Computed values

HSE06 hybrid DFT predicts that a Sr substitutional on In (SrIn) in zincblende InSb (remark: an unsure finite-size correction; spin-orbit coupling matters here, and is left out; this method missed its lab check) has a (0/-1) charge transition level above the VBM of 0.16 eV and a (0/-1) charge transition level below the CBM of 0.20 eV. HSE06 hybrid DFT predicts that a C substitutional on Si neighboring the Li interstitial (C(Si)–Li(i)) in low quartz (SiO2) (charge-state-specific ground-state geometry) (remark: not checked against measurements) has a (0/-1) charge transition level above the VBM of 5.70 eV, a rate of change with pressure of ET − EV for the (0/-1) level of 120 meV/GPa and a d(EC − ET)/dp, 0/-1 level of -15 meV/GPa.